Calculated properties

Compound	Space group	System	Theory	Remark	Magnetic moment [μB/atom]
NiRuCu2	I4/mmm	keeping the NiAgCu2 lattice	PBE	-	0.55
TaCo3	Pm-3m	keeping the TaIr3 lattice	vdW-DF2	-	0.45
NiAl (nickel monoaluminide)	P4/mmm	keeping the TiAl lattice	PBEsol	-	0.00
Ni2AgGe	Fm-3m	keeping the Ni2AgSn lattice	PBEsol	-	0.00
TiRuCN	P4/mmm	-	WC	-	0.05
LuNiSb	F-43m	on the lattice of ScNiSb	HSE06	-	0.00
VZr2N3	I4/mmm	-	r2SCAN	not the ground state	0.38
Mg2FeF6	Fm-3m	-	r2SCAN	-	0.49
LiTiTe2	P-3m1	-	PBEsol	-	0.12
Ni2Si	I4/mmm	on the lattice of Pt2Si	r2SCAN	-	0.00
NiAg3	P-6m2	-	PBE	doubtful	0.01
HfNi2Al	Fm-3m	keeping the HfPd2Al lattice	LDA	-	0.00